First-principles data

tetragonal In(001)/cubic Ra(100) stack by r2SCAN+rVV10 => W$_{sep}$ 1.53 J/m^2, minimum distance across the interface d$_{min}$ 3.77 angstrom, CPD 1.64 eV
hexagonal CoSn(10$\bar{1}$0)/orthorhombic Bi$_2$MoO$_6$(110) stack by r2SCAN+rVV10 (remark: this method failed a lab check: work of separation) => W$_{sep}$ 1.13 J/m^2
tetragonal PrOBr(001)/tetragonal SnO$_2$(110) stack by r2SCAN+rVV10 => W$_{sep}$ 0.349 J/m^2, minimum distance across the interface d$_{min}$ 2.85 angstrom, interface dipole -0.802 eV
Fd-3m MgAl2O4(110) on Pnma Bi2S3(100) by r2SCAN+rVV10 => W$_{sep}$ 0.625 J/m^2, minimum distance across the interface d$_{min}$ 2.41 angstrom, interface dipole 0.515 eV
monoclinic CuAl(001)/cubic TaN(100) stack by r2SCAN+rVV10 => W$_{sep}$ 1.95 J/m^2, minimum distance across the interface d$_{min}$ 2.00 angstrom, CPD 0.984 eV
hexagonal NiAs(10$\bar{1}$0)/orthorhombic Ni$_2$Si(001) stack by r2SCAN+rVV10 => W$_{sep}$ 2.89 J/m^2, minimum distance across the interface d$_{min}$ 2.27 angstrom, CPD 0.476 eV
tetragonal AlGaAs$_2$(100) [zincblende (110)]/monoclinic ScAl$_3$N$_4$(010) [wurtzite (11-20)] stack by r2SCAN+rVV10 => W$_{sep}$ 1.36 J/m^2, minimum distance across the interface d$_{min}$ 1.83 angstrom, interface dipole 1.31 eV
P21/m TiS3(001) on F-43m ZnTe(110) by r2SCAN+rVV10 => W$_{sep}$ 0.229 J/m^2, minimum distance across the interface d$_{min}$ 3.71 angstrom, interface dipole 0.0385 eV
rhombohedral Ni$_3$Se$_2$(10$\bar{1}$1)/cubic CoO(100) stack by r2SCAN+rVV10 (remark: this method failed a lab check: work of separation) => W$_{sep}$ 0.867 J/m^2
cubic PtP$_2$(110)/orthorhombic LaFeO$_3$(100) stack by r2SCAN+rVV10 => W$_{sep}$ 1.48 J/m^2, minimum distance across the interface d$_{min}$ 2.13 angstrom, interface dipole 0.936 eV
cubic Mo(111)/orthorhombic Ca$_3$Ti$_2$O$_7$(100) stack by r2SCAN+rVV10 (remark: this method failed a lab check: work of separation) => W$_{sep}$ 1.92 J/m^2
cubic V(100)/cubic Ti$_3$InN(100) stack by r2SCAN+rVV10 => W$_{sep}$ 5.28 J/m^2, minimum distance across the interface d$_{min}$ 2.02 angstrom, CPD 0.208 eV